First-principles data

rock-salt LaS (space group Fm-3m) | r²SCAN | magnetization M: 0.00 μ_B/atom
K2SrCdSb2 (space group Pmc21) | r2SCAN+rVV10 | density: 4.36 g/cm³ | cohesive energy per atom: 2.57 eV atom⁻¹
La2NiRuO6 (space group P21/c) | HSE | ΔEf: -2.46 eV atom⁻¹
UNTe (space group P4/nmm) | r²SCAN (remark: the magnetic order is undecided) | magnetization M: 0.33 μ_B/atom
Hg4CdO5 (space group C2) | r2SCAN+rVV10 | volume per atom: 15.8 Å³ per atom
Na2TiF6 (space group P-31c) | r²SCAN | density: 2.85 g/cm³ | cohesive energy per atom: 4.80 eV atom⁻¹ [experimental value: Na2TiF6 (hexagonal, P-3m1): density 2.78 g/cm³]
Co7O8 (space group I-4m2) | r2SCAN+U | calculated smallest direct gap: 1.40 eV
K3NaO2 (space group P4/nmm) | HSE | calculated smallest direct gap: 3.24 eV | density: 2.42 g/cm³ | energy relative to competing phases: 38 meV per atom
Ag2MgFe2S5 (space group Cm), transition: Néel | r2SCAN fit to orders | θCW (fit to energies of magnetic configurations): -1816 K | magnon bandwidth from energy mapping: 167 meV | magnon velocity vm by energy-mapping analysis: 64.5 km/s
calcite-type AlBO3 (space group R-3c) | r2SCAN0 | calculated smallest direct gap: 9.52 eV | density: 3.67 g/cm³ | energy relative to competing phases: 1 meV per atom
AgSbS2 (space group Cc) | r²SCAN | magnetization M: 0.00 μ_B/atom
beta-Be3N2 | HSE | ΔEf: -1.12 eV atom⁻¹ [experimental value: formation enthalpy -571.1 kJ/mol (hexagonal, 298.15 K)]
URuSb (space group P-62m) | GGA-PBE | density: 12.22 g/cm³ | energy relative to competing phases: -9 meV per atom | cohesive energy per atom: 5.54 eV atom⁻¹ | total density of states (TDOS) at EF: 1.58 per eV per atom
Zn2GaPN4 (space group I-42m) | r²SCAN | magnetization M: 0.00 μ_B/atom
Zn8(ClO4)(NO3)15 (space group R3) | r2SCAN+rVV10 | volume per atom: 11.8 Å³ per atom
BaFeON (space group P3_1) | r2SCAN linear response | magnon bandwidth from linear-response theory: 281 meV | Weiss temperature from linear-response exchange parameters: -2070 K | spin-wave velocity vsw from linear-response theory: 97.6 km/s
Cu8B24S13 (space group P1) | r2SCANh | calculated smallest direct gap: 1.93 eV
BaGa2Ge2O8 (space group P21/c) | r2SCAN+rVV10 | magnetization M: 0.00 μ_B/atom
La2Pd2O5 (space group P4_2/m) | GGA-PBE | density: 7.35 g/cm³ | energy relative to competing phases: -47 meV per atom | cohesive energy per atom: 5.67 eV atom⁻¹ [experimental value: density 7.555 g/cm³ (powder, X-ray)]
AgCa2InSe4 (space group Cmmm) | HSE | calculated smallest direct gap: 0.88 eV
PdF2 (space group Immm) | r²SCAN | ΔEf: -1.33 eV atom⁻¹ [experimental value: PdF2 (phase not stated): formation enthalpy -112 kcal/mol (298 K)]
SrCa2Bi2 (space group P-3m1) | r2SCANh | magnetization M: 0.00 μ_B/atom
Co2InTeSe2 (space group I-4m2) | r²SCAN | ΔEf: -0.26 eV atom⁻¹
NaBeSbF6 (space group P2_1) | r²SCAN | volume per atom: 14.6 Å³ per atom